Calculations on interstitial hydrogen close to the interface of SiO₂ with the (1-100) face of 4H-SiC (1.7 Å into the amorphous SiO2 from interface 1, bonded to 1 O at charge +1, bonded to 1 O at charge -1) with HISS (remark: one site in one model; shallow levels aren't counted; its rebonding leaves an atom further out short of a bond; involves a charge that breaks a bond of the interface's own; the H stays a proton, with its electrons on the stack's own atoms) yield an equilibrium defect charge at EF − EV = 0, referenced to the 4H-SiC valence band of 1 e and a stable charge state at the CBM of 4H-SiC of -1 e.